Q: What does ωB97M-V/SMD//B3LYP-D4 with no outer waters give for the aqueous [Pd(C$_2$O$_4$)(OH)(H$_2$O)]⁻ ion (square planar, singlet, ligand bound by 2 carboxyl O; ligand, in any protonation state: oxalate)?
A: The q$_{IAO}$(Pd) is 0.97 e, the IAO charge on the oxalate ligand is -1.50 e, the IAO charge on the water ligand is 0.16 e, the IAO fragment charge of the hydroxido ligand is -0.64 e and the IAO charge on the most positive H is 0.445 e.